According to HSE, Si migration along the Si³⁺–O–Si⁴⁺ bridge at the Si(110)/SiO2 interface under -3.0% strain (model D, crossing 7, ∠Si–O–Si = 127°) has a formation energy with the atom's chemical potential taken in crystalline Si of 4.70 eV, a total-energy change for the migration step of -0.528 eV and a migration barrier of 0 eV.

According to PET-MAD (a learned potential), P hopping along Si¹⁺-O-Si²⁺ at a Si(110)/SiO2 interface, model C (across 20: Si-O-Si 139°) has a formation energy with the atom's chemical potential taken in crystalline Si of 2.40 eV and a total-energy change for the migration step of 0.508 eV.

At the PET-MAD (a learned potential) level, As hopping along Si⁰-Si²⁺-O at a Si(001)/SiO2 interface, model A (entry 4: Si-Si 2.37 Å, Si-O-Si 126°) at -1.2% strain shows a formation energy with the atom's chemical potential taken in crystalline Si of 2.77 eV and a total-energy change for the migration step of 0.916 eV.

At the PET-MAD (a learned potential) level, Cs migration along O-Al-O (Al substituting for Si⁴⁺) in amorphous SiO2 (model A, around site 79, Si-O-Si angles 137° and 138°) shows a formation energy with the atom's chemical potential taken in crystalline Si of -10.6 eV and a total-energy change for the migration step of 0.168 eV.

At the PET-MAD (a learned potential) level, the germanium hop along the Si¹⁺–O–Si⁴⁺ bridge in model D of the interface between silicon (110) and SiO2 (crossing path 8, Si–O–Si bond angle of 128°) shows a formation energy with the atom's chemical potential taken in crystalline Si of 2.87 eV and a migration barrier of 1.51 eV.

At the PET-MAD (a learned potential) level, Ge hopping along Si⁰-Ge(for Si³⁺)-CH2(for O) at a Si(110)/SiO2 interface, model G (entry 7: Si-Si 2.42 Å, Si-O-Si 128°) at +4.0% strain shows a formation energy with the atom's chemical potential taken in crystalline Si of 1.86 eV and a total-energy change for the migration step of 0.228 eV.

According to HSE, C hopping along S(for O)-Si⁴⁺-O at a Si(110)/SiO2 interface, model A (around 6: Si-O-Si 128° and 138°) at -0.1% strain has a formation energy with the atom's chemical potential taken in crystalline Si of 3.35 eV and a total-energy change for the migration step of 1.26 eV.

At the HSE level, Si migration along the O–Si⁴⁺–NH path (NH substituting for O) at the Si(001)/SiO2 interface (model A, around site 19, Si–O–Si angles of 144° and 155°) shows a formation energy with the atom's chemical potential taken in crystalline Si of 2.73 eV, a total-energy change for the migration step of 0.828 eV and a migration barrier of 1.98 eV.